Task: estimate the r2SCAN result for a (11-20) slab of Ti2InN (~9 Å thick, indexed on the ordered crystal's axes, outermost In replaced by Sc).
Answer: total magnetic moment per atom 0.32 Bohr magnetons per atom

Task: estimate the LDA result for tetragonal ScTiAg4 [P4/mmm].
Answer: total magnetic moment per atom 0.09 Bohr magnetons per atom